{"formula": "layered hexagonal (held flat) AlN with Sc on 25% of the cation sites", "case": "clamped to the wurtzite phase's (0001) plane at -1% biaxial strain, one quasi-random Al36Sc12N48 cell", "xc": "r2SCAN+rVV10", "V per cation [Å^3]": 19.86, "c/a axial ratio": 1.416, "σ_in-plane, mean (+ tensile, − compressive) [GPa]": -35.2}